First-principles data

Calculations on Pt3Cu (P63/mmc) with SOGGA yield a density of electronic states g(E) within roughly 0.2 eV on either side of the Fermi level of 0.915 states/eV per atom.
With r²SCAN+rVV10+SOC, we obtain for Pb4CGe3 (P-4m2) a density of electronic states g(E) within roughly 0.2 eV on either side of the Fermi level of 0.175 states/eV per atom.
With optB88-vdW, we obtain for Ca2CuPtN (P4/mmm) a density of electronic states g(E) within roughly 0.2 eV on either side of the Fermi level of 0.161 states/eV per atom.
With SCAN+rVV10, we obtain for A15 V3Ge (Pm-3n) (+2.4% uniaxial strain along [110]) a density of electronic states g(E) within roughly 0.2 eV on either side of the Fermi level of 1.290 states/eV per atom, a strain-induced change in total energy of 1.619 meV atom⁻¹ and a uniaxial stress (tension positive) of 3.720 GPa.